Computed values

FeGaZn [Pmmm]
functional: rMS-RPBEl
D(E) averaged from about 0.2 eV below to about 0.2 eV above EF: 0.565 states/eV per atom
mean magnitude of the group velocity on the Fermi surface: 4.313 10⁵ m/s
degree of spin polarisation around EF: -40.55 %
maximum local spin moment: 1.680 μ_B

L12 TiPt3 [Pm-3m], +1% uniaxial strain along [001], other dimensions held
functional: rMS-RPBEl
remark: doubtful
D(E) averaged from about 0.2 eV below to about 0.2 eV above EF: 0.362 states/eV per atom
mean magnitude of the group velocity on the Fermi surface: 2.847 10⁵ m/s

Cu2HgPbS2Se2 [Fmm2], on the lattice of Cu2HgGeS2Se2
functional: PBEsol
D(E) averaged from about 0.2 eV below to about 0.2 eV above EF: 0.175 states/eV per atom

monoclinic Ti₄Mo₃ [Cm]
functional: HSE12
D(E) averaged from about 0.2 eV below to about 0.2 eV above EF: 0.674 states/eV per atom

hexagonal NiAl₃ [P6₃/mmc]
functional: HSE06
D(E) averaged from about 0.2 eV below to about 0.2 eV above EF: 0.323 states/eV per atom

tetragonal Ti₅WRu₄ [P4/mmm], under 2 GPa
functional: PBEsol
D(E) averaged from about 0.2 eV below to about 0.2 eV above EF: 0.466 states/eV per atom

Pd7Cu [I4/mmm], on the lattice of Ag7Cu
functional: LDA (VWN)
D(E) averaged from about 0.2 eV below to about 0.2 eV above EF: 1.806 states/eV per atom

tetragonal Ti₅C₄ [I4/m], using the Ti₅N₄ cell parameters
functional: TM
D(E) averaged from about 0.2 eV below to about 0.2 eV above EF: 0.268 states/eV per atom

tetragonal CdHgTe₂ [P4/mmm]
functional: PBEsol
D(E) averaged from about 0.2 eV below to about 0.2 eV above EF: 0.470 states/eV per atom
mean magnitude of the group velocity on the Fermi surface: 6.899 10⁵ m/s
polycrystalline shear modulus in the Voigt-Reuss-Hill approximation: 23.34 GPa
modulus of elasticity (Hill average): 61.73 GPa
C11: 87.57 GPa
C12: 51.77 GPa

orthorhombic Y₃Si₇ [Cmmm], using the Y₃Ge₇ cell parameters
functional: BEEF-vdW
D(E) averaged from about 0.2 eV below to about 0.2 eV above EF: 0.426 states/eV per atom

tetragonal ZrNi₂Al₅ [I4/mmm]
functional: BLYP
D(E) averaged from about 0.2 eV below to about 0.2 eV above EF: 0.332 states/eV per atom

orthorhombic Nb₃Ir₂PdZnIn₂ [Amm2]
functional: r²SCAN
D(E) averaged from about 0.2 eV below to about 0.2 eV above EF: 0.427 states/eV per atom

tetragonal CaAu₄In₂ [I4/mmm]
functional: PBEsol
D(E) averaged from about 0.2 eV below to about 0.2 eV above EF: 0.294 states/eV per atom

trigonal NbWMoS₆ [P3m1]
functional: HSE06
D(E) averaged from about 0.2 eV below to about 0.2 eV above EF: 0.234 states/eV per atom

tetragonal UGeSe [I4/mmm]
functional: LDA
D(E) averaged from about 0.2 eV below to about 0.2 eV above EF: 1.818 states/eV per atom
degree of spin polarisation around EF: 68.90 %
maximum local spin moment: 1.543 μ_B
measured: ordered moment = 0.3 μB (UGeTe type, for U)

tetragonal Pt₃Pd₅ [I4̄m2]
functional: HSE06
D(E) averaged from about 0.2 eV below to about 0.2 eV above EF: 1.095 states/eV per atom